Computed values

| Compound | Symmetry | System | Functional | Remark | Isotropic ¹¹⁹Sn hyperfine coupling constant A_iso [MHz] | ¹¹⁹Sn dipolar hyperfine coupling T (A∥ = a_iso + 2T) [MHz] |
|---|---|---|---|---|---|---|
| rutile SnO2 | P42/mnm | aluminum atom occupying a tin lattice site (AlSn), charge 0, spin 1/2, about C2v symmetry, nucleus: Sn with 6 O at 2.06 to 2.09 Å, 4.86 Å from the atom with the most spin, mean of 4 alike | PBEsol on HSE06 geometries | the isotropic part lacks core polarization | 17.3 | -0.28 |